Simulation summary

* Ga2Te3 (digallium tritelluride) in Cc, no. 9: r²SCAN+rVV10 and r²SCAN maximum longitudinal piezoelectric modulus e 0.19 C m⁻², piezoelectric coefficient d33 maximized over crystal orientation 3.2 pC/N, largest shear piezoelectric modulus d 5.8 pC/N, absolute value of the hydrostatic piezoelectric modulus dh 2.5 pC/N, maximum longitudinal g coefficient 30.3 mV m/N, largest electromechanical coupling k_t² 0.5 %
* La5InTe8 in I-4, no. 82: r²SCAN+rVV10 and r²SCAN maximum longitudinal piezoelectric modulus e 0.32 C m⁻², piezoelectric coefficient d33 maximized over crystal orientation 7.4 pC/N, largest shear piezoelectric modulus d 13.4 pC/N, absolute value of the hydrostatic piezoelectric modulus dh 0.0 pC/N, maximum longitudinal g coefficient 33.7 mV m/N, largest electromechanical coupling k_t² 0.6 %
* Cd2OS in Cm, no. 8: DFT-r2SCAN maximum longitudinal piezoelectric modulus e 0.81 C m⁻², piezoelectric coefficient d33 maximized over crystal orientation 17.3 pC/N, largest shear piezoelectric modulus d 29.6 pC/N, absolute value of the hydrostatic piezoelectric modulus dh 4.0 pC/N, maximum longitudinal g coefficient 144 mV m/N, largest electromechanical coupling k_t² 6.2 %
* Se in C2221: r²SCAN+rVV10 and r²SCAN maximum longitudinal piezoelectric modulus e 0.24 C m⁻², piezoelectric coefficient d33 maximized over crystal orientation 24.3 pC/N, absolute value of the hydrostatic piezoelectric modulus dh 0.0 pC/N, maximum longitudinal g coefficient 303 mV m/N, largest electromechanical coupling k_t² 3.3 %, square of the largest thickness-shear coupling factor k 12.0 %
* MgMn2Ge4O12 in C2, no. 5: r²SCAN+U and HSE06 maximum longitudinal piezoelectric modulus e 0.47 C m⁻², piezoelectric coefficient d33 maximized over crystal orientation 3.3 pC/N, largest shear piezoelectric modulus d 7.0 pC/N, absolute value of the hydrostatic piezoelectric modulus dh 2.4 pC/N, maximum longitudinal g coefficient 41.1 mV m/N, largest electromechanical coupling k_t² 1.5 %
* CuGaAl4Se8 in P-42m: DFT-r2SCAN maximum longitudinal piezoelectric modulus e 0.09 C m⁻², piezoelectric coefficient d33 maximized over crystal orientation 1.3 pC/N, largest shear piezoelectric modulus d 2.5 pC/N, absolute value of the hydrostatic piezoelectric modulus dh 0.0 pC/N, maximum longitudinal g coefficient 16.0 mV m/N, largest electromechanical coupling k_t² 0.1 %
* HgCd4S5 in R3m: r²SCAN+rVV10 and r²SCAN maximum longitudinal piezoelectric modulus e 0.49 C m⁻², piezoelectric coefficient d33 maximized over crystal orientation 10.5 pC/N, largest shear piezoelectric modulus d 18.4 pC/N, absolute value of the hydrostatic piezoelectric modulus dh 0.1 pC/N, maximum longitudinal g coefficient 98.1 mV m/N, largest electromechanical coupling k_t² 2.5 %
* Mg4MnSe5 in Cm, no. 8: r²SCAN+rVV10 and HSE06 maximum longitudinal piezoelectric modulus e 0.26 C m⁻², piezoelectric coefficient d33 maximized over crystal orientation 5.3 pC/N, largest shear piezoelectric modulus d 9.3 pC/N, absolute value of the hydrostatic piezoelectric modulus dh 0.0 pC/N, maximum longitudinal g coefficient 84.9 mV m/N, largest electromechanical coupling k_t² 1.3 %
* DyAgSe2 in P212121: DFT-r2SCAN maximum longitudinal piezoelectric modulus e 0.04 C m⁻², piezoelectric coefficient d33 maximized over crystal orientation 0.8 pC/N, largest shear piezoelectric modulus d 4.9 pC/N, absolute value of the hydrostatic piezoelectric modulus dh 0.0 pC/N, maximum longitudinal g coefficient 5.7 mV m/N, largest electromechanical coupling k_t² 0.0 %
* CuGa5Te8 in C2: r²SCAN+rVV10 and r²SCAN maximum longitudinal piezoelectric modulus e 0.05 C m⁻², piezoelectric coefficient d33 maximized over crystal orientation 0.9 pC/N, largest shear piezoelectric modulus d 2.2 pC/N, absolute value of the hydrostatic piezoelectric modulus dh 0.1 pC/N, maximum longitudinal g coefficient 7.7 mV m/N, largest electromechanical coupling k_t² 0.0 %
* ZnMnSn2O6 in R3, no. 146: r²SCAN+U and HSE06 maximum longitudinal piezoelectric modulus e 0.57 C m⁻², piezoelectric coefficient d33 maximized over crystal orientation 3.1 pC/N, largest shear piezoelectric modulus d 5.5 pC/N, absolute value of the hydrostatic piezoelectric modulus dh 3.1 pC/N, maximum longitudinal g coefficient 26.4 mV m/N, largest electromechanical coupling k_t² 1.1 %
* Ba2ScGaTe5 in Cmc2_1, no. 36: r²SCAN+rVV10 and r²SCAN maximum longitudinal piezoelectric modulus e 0.11 C m⁻², piezoelectric coefficient d33 maximized over crystal orientation 10.2 pC/N, largest shear piezoelectric modulus d 17.1 pC/N, absolute value of the hydrostatic piezoelectric modulus dh 4.2 pC/N, maximum longitudinal g coefficient 72.4 mV m/N, largest electromechanical coupling k_t² 0.2 %
* PdB2O4 in I-42d: DFT-r2SCAN maximum longitudinal piezoelectric modulus e 0.13 C m⁻², piezoelectric coefficient d33 maximized over crystal orientation 0.6 pC/N, largest shear piezoelectric modulus d 1.1 pC/N, absolute value of the hydrostatic piezoelectric modulus dh 0.0 pC/N, maximum longitudinal g coefficient 10.6 mV m/N, largest electromechanical coupling k_t² 0.1 %
* beta-gallium oxyhydroxide in Pmn2_1, no. 31: DFT-r2SCAN maximum longitudinal piezoelectric modulus e 2.01 C m⁻², piezoelectric coefficient d33 maximized over crystal orientation 7.9 pC/N, largest shear piezoelectric modulus d 9.8 pC/N, absolute value of the hydrostatic piezoelectric modulus dh 8.5 pC/N, maximum longitudinal g coefficient 60.8 mV m/N, largest electromechanical coupling k_t² 11.4 %
* MnCr2SnO6 in R3: r²SCAN+U and HSE06 maximum longitudinal piezoelectric modulus e 0.88 C m⁻², piezoelectric coefficient d33 maximized over crystal orientation 4.7 pC/N, largest shear piezoelectric modulus d 5.9 pC/N, absolute value of the hydrostatic piezoelectric modulus dh 1.9 pC/N, maximum longitudinal g coefficient 38.4 mV m/N, largest electromechanical coupling k_t² 2.4 %
* Ca4LaO(BO3)3 (LaCOB) in Cm, no. 8: DFT-r2SCAN maximum longitudinal piezoelectric modulus e 1.06 C m⁻², piezoelectric coefficient d33 maximized over crystal orientation 9.8 pC/N, largest shear piezoelectric modulus d 18.9 pC/N, absolute value of the hydrostatic piezoelectric modulus dh 2.9 pC/N, maximum longitudinal g coefficient 81.2 mV m/N, largest electromechanical coupling k_t² 5.8 %
* ZnMnWO6 in P42nm: r²SCAN+U and HSE06 maximum longitudinal piezoelectric modulus e 0.81 C m⁻², piezoelectric coefficient d33 maximized over crystal orientation 3.1 pC/N, largest shear piezoelectric modulus d 6.7 pC/N, absolute value of the hydrostatic piezoelectric modulus dh 2.7 pC/N, maximum longitudinal g coefficient 12.8 mV m/N, largest electromechanical coupling k_t² 0.8 %
* CdSnAsP in I2_12_12_1, no. 24: r²SCAN+rVV10 and r²SCAN maximum longitudinal piezoelectric modulus e 0.06 C m⁻², piezoelectric coefficient d33 maximized over crystal orientation 0.8 pC/N, largest shear piezoelectric modulus d 2.1 pC/N, absolute value of the hydrostatic piezoelectric modulus dh 0.0 pC/N, maximum longitudinal g coefficient 6.0 mV m/N, largest electromechanical coupling k_t² 0.0 %
* CuAl2AsSe2 in I-4m2: DFT-r2SCAN maximum longitudinal piezoelectric modulus e 0.01 C m⁻², piezoelectric coefficient d33 maximized over crystal orientation 0.2 pC/N, largest shear piezoelectric modulus d 0.3 pC/N, absolute value of the hydrostatic piezoelectric modulus dh 0.0 pC/N, maximum longitudinal g coefficient 1.8 mV m/N, largest electromechanical coupling k_t² 0.0 %
* ZnGeO3 (zinc metagermanate) in Amm2, no. 38: DFT-r2SCAN maximum longitudinal piezoelectric modulus e 0.31 C m⁻², piezoelectric coefficient d33 maximized over crystal orientation 3.0 pC/N, largest shear piezoelectric modulus d 3.9 pC/N, absolute value of the hydrostatic piezoelectric modulus dh 3.4 pC/N, maximum longitudinal g coefficient 58.1 mV m/N, largest electromechanical coupling k_t² 2.0 %
* Cu2BeGeS4 in I-42m, no. 121: DFT-r2SCAN maximum longitudinal piezoelectric modulus e 0.08 C m⁻², piezoelectric coefficient d33 maximized over crystal orientation 0.7 pC/N, largest shear piezoelectric modulus d 1.3 pC/N, absolute value of the hydrostatic piezoelectric modulus dh 0.0 pC/N, maximum longitudinal g coefficient 7.5 mV m/N, largest electromechanical coupling k_t² 0.0 %
* La3InSe6 in Cmc2_1, no. 36: r²SCAN+rVV10 and r²SCAN maximum longitudinal piezoelectric modulus e 0.06 C m⁻², piezoelectric coefficient d33 maximized over crystal orientation 1.5 pC/N, largest shear piezoelectric modulus d 3.2 pC/N, absolute value of the hydrostatic piezoelectric modulus dh 0.3 pC/N, maximum longitudinal g coefficient 12.0 mV m/N, largest electromechanical coupling k_t² 0.0 %
* PtF4 (platinum tetrafluoride) in Fdd2, no. 43: DFT-r2SCAN maximum longitudinal piezoelectric modulus e 0.31 C m⁻², piezoelectric coefficient d33 maximized over crystal orientation 5.9 pC/N, largest shear piezoelectric modulus d 6.5 pC/N, absolute value of the hydrostatic piezoelectric modulus dh 8.7 pC/N, maximum longitudinal g coefficient 178 mV m/N, largest electromechanical coupling k_t² 7.2 %
* Zn3ScGaO6 in R3m, no. 160: DFT-r2SCAN maximum longitudinal piezoelectric modulus e 0.36 C m⁻², piezoelectric coefficient d33 maximized over crystal orientation 2.1 pC/N, largest shear piezoelectric modulus d 3.2 pC/N, absolute value of the hydrostatic piezoelectric modulus dh 0.3 pC/N, maximum longitudinal g coefficient 19.1 mV m/N, largest electromechanical coupling k_t² 0.4 %
* ordered Mg0.2Hg0.4Cd0.4Se in I-4m2, no. 119: r²SCAN+rVV10 and r²SCAN maximum longitudinal piezoelectric modulus e 0.35 C m⁻², piezoelectric coefficient d33 maximized over crystal orientation 8.2 pC/N, largest shear piezoelectric modulus d 14.7 pC/N, absolute value of the hydrostatic piezoelectric modulus dh 0.0 pC/N, maximum longitudinal g coefficient 65.5 mV m/N, largest electromechanical coupling k_t² 1.2 %
* Ba5OSe4 in I4: r²SCAN+rVV10 and r²SCAN maximum longitudinal piezoelectric modulus e 0.39 C m⁻², piezoelectric coefficient d33 maximized over crystal orientation 5.1 pC/N, largest shear piezoelectric modulus d 8.6 pC/N, absolute value of the hydrostatic piezoelectric modulus dh 2.8 pC/N, maximum longitudinal g coefficient 48.5 mV m/N, largest electromechanical coupling k_t² 1.7 %
* C24H20BRb (rubidium tetraphenylborate) in I-42m, no. 121: r²SCAN+rVV10 and r²SCAN maximum longitudinal piezoelectric modulus e 0.03 C m⁻², absolute value of the hydrostatic piezoelectric modulus dh 0.0 pC/N, largest electromechanical coupling k_t² 0.2 %, maximum effective transverse piezoelectric coefficient e31,f 0.05 C m⁻², maximum energy harvesting figure of merit 0.09 GPa
* SrLaPSe in R3m, no. 160: r²SCAN+rVV10 and r²SCAN maximum longitudinal piezoelectric modulus e 0.25 C m⁻², piezoelectric coefficient d33 maximized over crystal orientation 2.3 pC/N, largest shear piezoelectric modulus d 4.7 pC/N, absolute value of the hydrostatic piezoelectric modulus dh 0.2 pC/N, maximum longitudinal g coefficient 14.2 mV m/N, largest electromechanical coupling k_t² 0.3 %
* Li2CdSiS4 in Pmn21: DFT-r2SCAN maximum longitudinal piezoelectric modulus e 0.35 C m⁻², piezoelectric coefficient d33 maximized over crystal orientation 6.8 pC/N, largest shear piezoelectric modulus d 11.6 pC/N, absolute value of the hydrostatic piezoelectric modulus dh 0.8 pC/N, maximum longitudinal g coefficient 96.3 mV m/N, largest electromechanical coupling k_t² 2.2 %
* La3Mo2O10 in P1, no. 1: r²SCAN+U and HSE06 maximum longitudinal piezoelectric modulus e 1.08 C m⁻², piezoelectric coefficient d33 maximized over crystal orientation 8.7 pC/N, largest shear piezoelectric modulus d 14.7 pC/N, absolute value of the hydrostatic piezoelectric modulus dh 5.6 pC/N, maximum longitudinal g coefficient 31.5 mV m/N, largest electromechanical coupling k_t² 2.8 %
* half-Heusler TbPtSb: DFT-r2SCAN maximum longitudinal piezoelectric modulus e 0.38 C m⁻², piezoelectric coefficient d33 maximized over crystal orientation 3.6 pC/N, largest shear piezoelectric modulus d 6.3 pC/N, absolute value of the hydrostatic piezoelectric modulus dh 0.0 pC/N, maximum longitudinal g coefficient 21.0 mV m/N, largest electromechanical coupling k_t² 0.5 %
* MgW4O12 in P1, no. 1: r²SCAN+U and HSE06 maximum longitudinal piezoelectric modulus e 3.46 C m⁻², piezoelectric coefficient d33 maximized over crystal orientation 18.5 pC/N, largest shear piezoelectric modulus d 28.0 pC/N, absolute value of the hydrostatic piezoelectric modulus dh 6.5 pC/N, maximum longitudinal g coefficient 48.7 mV m/N, largest electromechanical coupling k_t² 14.9 %